DFT results

C7H6N2O8 (C2) | r2SCAN+D3(BJ) | cell parameter a: 15.99 Å | b-axis length: 5.734 Å | lattice constant c: 12.28 Å | crystal density: 1.846 g/cc | mean nearest-neighbour distance: 1.159 Å | β angle of the conventional unit cell: 128.1 degrees
hexagonal palladium monotelluride, shear strain of +2.25% between the [1-100] and [0001] directions | r2SCAN meta-GGA | mean nearest-neighbour distance: 2.785 Å | distance from tellurium to the closest atom in its first coordination shell: 2.782 Å | longest Te–neighbour distance in the first coordination sphere: 2.838 Å
SrCuPb (P63/mmc) | HSE06 hybrid DFT (remark: doubtful: it relaxed to a cell whose proportions differ from the given one's by over 8%) | compression modulus: 40 GPa
HgCdZn5O7 (R3m) | MACE-MPA-0 (machine-learned potential) | elastic constant C44: 17.76 GPa | ν (Hill average): 0.385 | polycrystalline P-wave velocity: 4.775 km s⁻¹ | polycrystalline transverse sound velocity: 2.068 km s⁻¹ | θD from elastic constants: 290.2 K
ScRhIn5 (P4/mmm) | MS1 (remark: doubtful: it includes the strain energy of another functional's geometry) | E_f: -0.45 eV atom⁻¹
In2Sn2O5 (P-3m1), using the In2Zn2O5 cell parameters | r2SCAN+rVV10 | mean nearest-neighbour distance: 2.193 Å | ⟨d⟩ from the Sn site to its 6 NNs: 2.381 Å
Nb7Mo (P4/mmm) | GFN1-xTB (tight binding) | elastic constant C44: 48.76 GPa | ν (Hill average): 0.332 | polycrystalline P-wave velocity: 4.478 km s⁻¹ | polycrystalline transverse sound velocity: 2.244 km s⁻¹ | θD from elastic constants: 283.0 K
Zr4Ti4CdAg3 (I4mm) | SOGGA | density of states N(E) averaged over approximately EF ± 0.4 eV: 0.915 states/eV per atom
CaCuZnGe2 (I-4m2) | PET-OMat-S (machine-learned potential) | minimum optical phonon frequency ω_min at the Γ point (imaginary modes negative): 47.04 cm^-1
LiTaO3 (lithium tantalate) (P4/mbm) | GW (G0W0 from PBE) | theoretical minimum vertical band gap: 3.946 eV; vs experiment: LiTaO3 (R3c): smallest direct gap = 4.9 eV (298 K)
C14H8N2Se3 (Pca21), under an applied pressure of 2 GPa | rVV10 (remark: doubtful) | hole effective mass (harmonic mean over directions): 4.355 m0
C2H8ClNOPb (P-1) | r2SCAN+rVV10 | theoretical energy band gap: 2.68 eV
Ba4CrCuF12 (C2/m) | r2SCAN meta-GGA | cell parameter a: 5.993 Å | b-axis length: 15.65 Å | lattice constant c: 5.990 Å | crystal density: 5.276 g/cc | mean nearest-neighbour distance: 2.212 Å | β angle of the conventional unit cell: 90.00 degrees
La6LuSe8 (Fm-3m) | MS-PBEl | E_f: -2.00 eV atom⁻¹
MnCo2Ni (I-4m2), using the WCo2Ni cell parameters | r2SCAN meta-GGA | mean nearest-neighbour distance: 2.538 Å | ⟨d⟩ from the Mn site to its 12 NNs: 2.548 Å
C9H6AuClN3PS3 (P-1), under an applied pressure of 6 GPa | M11-L | hole effective mass (harmonic mean over directions): 1.503 m0